N12 predicts that a Sc5Bi4Te(1 1 0) slab in I4/m (13.2 Å film) (remark: doubtful: it includes the strain energy of another functional's geometry) has a surface energy per unit area of 0.72 J/m^2. DFT-PBEsol gives a PdNi2Sn4(1 1 0) slab in C2/m (7.8 Å film) a surface energy per unit area of 1.19 J/m^2. DFT (LDA) predicts that the (010) surface of La3Ni4Ga2 in C2/m (8.4 Å film) (remark: doubtful: it includes the strain energy of another functional's geometry) has a surface energy per unit area of 1.45 J/m^2. DFT-PBEsol predicts that a Ti6Al2C(1 1 1) slab in Fm-3m (4.7 Å film) has a surface energy per unit area of 2.09 J/m^2.